Computed values

compound; space group; case; method; result
SnGe7; Imm2; Al substituting for Ge (site 7 of 7), 1 in 28; optB88-vdW; density of states within about 0.4 eV of the Fermi level 0.141 states/eV per atom
tetragonal NdNi2P2; I4/mmm; -; BEEF-vdW; "density of states within about 0.4 eV of the Fermi level 1.277 states/eV per atom; spin polarisation near the Fermi level 63.30 %; largest spin moment on one atom 3.075 μB"